{"compound": "Cu2 Mg1 Sn1 Te4", "space_group": "I4̄2m, #121", "system": "(001) facet, terminated by a half layer of Cu, with 2 Te beneath", "method": "r²SCAN+rVV10", "direction-averaged surface stress (tensile positive) [N/m]": 0.1}
{"compound": "Cr2 Zr1", "space_group": "I4₁/amd, #141", "system": "(110) facet, terminated by a half layer of Cr, with Zr beneath", "method": "r2SCAN", "direction-averaged surface stress (tensile positive) [N/m]": 1.0}